AM05 predicts that L12 Pt3Pb has a D(E) averaged from about 0.4 eV below to about 0.4 eV above EF of 0.357 states/eV per atom.
MS1 predicts that Y3Ru2Zn (space group P4/mmm) (remark: doubtful: the average over energy may be far from the value at the Fermi level itself, and can even change the other way) has a D(E) averaged from about 0.4 eV below to about 0.4 eV above EF of 0.603 states/eV per atom.
r2SCAN meta-GGA predicts that Ti2RuIr (space group Fm-3m) has a D(E) averaged from about 0.4 eV below to about 0.4 eV above EF of 1.142 states/eV per atom.
r2SCAN meta-GGA predicts that AgRuRh2Co2 (space group Pm) ((2,2) superlattice) has a D(E) averaged from about 0.4 eV below to about 0.4 eV above EF of 0.961 states/eV per atom, a degree of spin polarisation around EF of -22.92 % and a highest spin magnetic moment among all atomic sites of 2.126 Bohr magnetons.
SCAN predicts that YCu3P2 (space group P-3m1) has a D(E) averaged from about 0.4 eV below to about 0.4 eV above EF of 0.085 states/eV per atom.
BLYP gives Mg4RhNi2Ag (space group R-3m) a D(E) averaged from about 0.4 eV below to about 0.4 eV above EF of 0.446 states/eV per atom.
r2SCAN meta-GGA predicts that LaRuGe (space group P4/nmm) has a D(E) averaged from about 0.4 eV below to about 0.4 eV above EF of 0.670 states/eV per atom, a Hill shear modulus of 37.08 GPa, a Hill-averaged Young's modulus of 95.11 GPa, a c11 of 166.6 GPa, a c12 of 69.40 GPa and a c13 of 39.07 GPa.
DFT (PBEsol) gives TaNbGaC (space group Pm) ((1,1) superlattice) a D(E) averaged from about 0.4 eV below to about 0.4 eV above EF of 0.333 states/eV per atom.
WC predicts that BaTiS3 (space group Pm-3m) has a D(E) averaged from about 0.4 eV below to about 0.4 eV above EF of 0.280 states/eV per atom.
optPBE-vdW gives HfZrIr3Ni3 (space group Pmm2) ((1,1) superlattice) a D(E) averaged from about 0.4 eV below to about 0.4 eV above EF of 0.807 states/eV per atom.
DFT (PBEsol) predicts that AgCuAuI4 (space group I-4) has a D(E) averaged from about 0.4 eV below to about 0.4 eV above EF of 0.653 states/eV per atom.
vdW-DF-cx gives YNi4In (space group F-43m) a D(E) averaged from about 0.4 eV below to about 0.4 eV above EF of 0.800 states/eV per atom.
DFT (PBEsol) gives Cu3Au-type VIr3 a D(E) averaged from about 0.4 eV below to about 0.4 eV above EF of 0.674 states/eV per atom.
LAK predicts that Ir3Sn (space group Pm-3m) has a D(E) averaged from about 0.4 eV below to about 0.4 eV above EF of 0.923 states/eV per atom.
WC gives Os4Al (space group I4/m) a D(E) averaged from about 0.4 eV below to about 0.4 eV above EF of 0.953 states/eV per atom.
HSE06 hybrid DFT gives WRh2Co (space group Ama2) a D(E) averaged from about 0.4 eV below to about 0.4 eV above EF of 0.420 states/eV per atom, a degree of spin polarisation around EF of 14.12 % and a highest spin magnetic moment among all atomic sites of 1.983 Bohr magnetons.